{"compound": "InGaZnO₄ quenched into the amorphous state at 270 K ps⁻¹", "system": "In atom (bonded to 6 O; 3.55 Å from the defect) at an O vacancy holding one H (charge -1; as H on metal; the missing O was bonded to 2 In, 1 Ga and 1 Zn; nearest metals Ga at 1.8 Å, Zn at 1.9 Å, In at 2.3 Å, In at 3.5 Å and In at 3.6 Å)", "method": "r2SCAN", "remark": "such values missed their lab check, which had only other elements; a learned potential made the glass; metals trap two of the electrons, and in HSE06 such forms are almost never as stable as charge +1; includes a lasting rearrangement of the glass", "quadrupole coupling C_Q of ¹¹⁵In [MHz]": 115, "field-gradient asymmetry η": 0.56}